With DFT-r2SCAN, we obtain for Cu3ZnF8 (P1) a phonon cut-off frequency ν_max of 641 1/cm, a highest LO phonon frequency at Γ of 641 1/cm, a centroid of the phonon DOS of 259 1/cm, a Debye temperature from the mean phonon frequency of 496 K, a width of the largest phonon bandgap of 9 1/cm and a zero-point vibrational energy of 48.1 meV atom⁻¹.
With DFT-r2SCAN, we obtain for monoclinic CuF2 a phonon cut-off frequency ν_max of 601 1/cm, a highest LO phonon frequency at Γ of 601 1/cm, a centroid of the phonon DOS of 270 1/cm, a Debye temperature from the mean phonon frequency of 519 K, a width of the largest phonon bandgap of 0 1/cm and a zero-point vibrational energy of 50.3 meV atom⁻¹.
With DFT-r2SCAN, we obtain for Ba2CuScO4 (P4/mmm) a phonon cut-off frequency ν_max of 745 1/cm, a highest LO phonon frequency at Γ of 728 1/cm, a centroid of the phonon DOS of 263 1/cm, a Debye temperature from the mean phonon frequency of 505 K, a width of the largest phonon bandgap of 32 1/cm and a zero-point vibrational energy of 48.9 meV atom⁻¹.
Calculations on InCuTeS (I212121, no. 24) with r2SCAN+rVV10 (remark: may be too low, without LO-TO splitting) yield a phonon cut-off frequency ν_max of 293 1/cm.
Calculations on HfLaSbO6 (P312, no. 149) with DFT-r2SCAN yield a phonon cut-off frequency ν_max of 683 1/cm, a highest LO phonon frequency at Γ of 683 1/cm, a centroid of the phonon DOS of 347 1/cm, a Debye temperature from the mean phonon frequency of 665 K, a width of the largest phonon bandgap of 56 1/cm and a zero-point vibrational energy of 64.5 meV atom⁻¹.
Calculations on GaTi4C3 MAX phase with DFT-r2SCAN yield a phonon cut-off frequency ν_max of 722 1/cm, a centroid of the phonon DOS of 391 1/cm, a Debye temperature from the mean phonon frequency of 750 K, a width of the largest phonon bandgap of 71 1/cm, a zero-point vibrational energy of 72.7 meV atom⁻¹ and an isochoric specific heat capacity (298 K) of 0.492 J/g·K.
With DFT-r2SCAN, we obtain for Ba3SrCa2W2O12 (P1) a phonon cut-off frequency ν_max of 827 1/cm, a centroid of the phonon DOS of 300 1/cm, a Debye temperature from the mean phonon frequency of 575 K, a width of the largest phonon bandgap of 94 1/cm, a zero-point vibrational energy of 55.8 meV atom⁻¹ and an isochoric specific heat capacity (298 K) of 0.356 J/g·K.
With r2SCAN+rVV10, we obtain for PrBr3 (P63/m, no. 176) a phonon cut-off frequency ν_max of 190 1/cm, a highest LO phonon frequency at Γ of 190 1/cm, a centroid of the phonon DOS of 113 1/cm, a Debye temperature from the mean phonon frequency of 216 K, a width of the largest phonon bandgap of 0 1/cm and a zero-point vibrational energy of 21.0 meV atom⁻¹.
With DFT-r2SCAN, we obtain for Pt4Ti2HfSb4 (I-42m, no. 121) a phonon cut-off frequency ν_max of 267 1/cm, a centroid of the phonon DOS of 153 1/cm, a Debye temperature from the mean phonon frequency of 293 K, a width of the largest phonon bandgap of 17 1/cm, a zero-point vibrational energy of 28.4 meV atom⁻¹ and an isochoric specific heat capacity (298 K) of 0.169 J/g·K.
Calculations on ordered inverse spinel TiMg2O4 with DFT-r2SCAN yield a phonon cut-off frequency ν_max of 782 1/cm, a highest LO phonon frequency at Γ of 782 1/cm, a centroid of the phonon DOS of 404 1/cm, a Debye temperature from the mean phonon frequency of 774 K, a width of the largest phonon bandgap of 0 1/cm and a zero-point vibrational energy of 75.1 meV atom⁻¹.
Calculations on Pt2IrO6 (C2/m) with r2SCAN+rVV10 yield a phonon cut-off frequency ν_max of 638 1/cm, a highest LO phonon frequency at Γ of 625 1/cm, a centroid of the phonon DOS of 416 1/cm, a Debye temperature from the mean phonon frequency of 798 K, a width of the largest phonon bandgap of 77 1/cm and a zero-point vibrational energy of 77.3 meV atom⁻¹.
With DFT-r2SCAN, we obtain for YNaSiO4 (Pnma, no. 62) a phonon cut-off frequency ν_max of 1060 1/cm, a highest LO phonon frequency at Γ of 1060 1/cm, a centroid of the phonon DOS of 410 1/cm, a Debye temperature from the mean phonon frequency of 787 K, a width of the largest phonon bandgap of 175 1/cm and a zero-point vibrational energy of 76.3 meV atom⁻¹.
With DFT-r2SCAN, we obtain for Er4Ir7Ge6 (Im-3m) a phonon cut-off frequency ν_max of 256 1/cm, a centroid of the phonon DOS of 150 1/cm, a Debye temperature from the mean phonon frequency of 287 K, a width of the largest phonon bandgap of 23 1/cm, a zero-point vibrational energy of 27.9 meV atom⁻¹ and an isochoric specific heat capacity (298 K) of 0.165 J/g·K.
With DFT-r2SCAN, we obtain for Sc4SrSi5O17 (P21/m, no. 11) a phonon cut-off frequency ν_max of 1211 1/cm, a highest LO phonon frequency at Γ of 1211 1/cm, a centroid of the phonon DOS of 470 1/cm, a Debye temperature from the mean phonon frequency of 902 K, a width of the largest phonon bandgap of 115 1/cm and a zero-point vibrational energy of 87.5 meV atom⁻¹.
Calculations on β-CuNa2P2O7 with DFT-r2SCAN yield a phonon cut-off frequency ν_max of 1233 1/cm, a highest LO phonon frequency at Γ of 1228 1/cm, a centroid of the phonon DOS of 458 1/cm, a Debye temperature from the mean phonon frequency of 879 K, a width of the largest phonon bandgap of 121 1/cm and a zero-point vibrational energy of 85.2 meV atom⁻¹.
With r2SCAN+rVV10, we obtain for PtSeS (C2/m, no. 12) a phonon cut-off frequency ν_max of 348 1/cm, a centroid of the phonon DOS of 209 1/cm, a Debye temperature from the mean phonon frequency of 400 K, a width of the largest phonon bandgap of 44 1/cm, a zero-point vibrational energy of 38.8 meV atom⁻¹ and an isochoric specific heat capacity (298 K) of 0.222 J/g·K.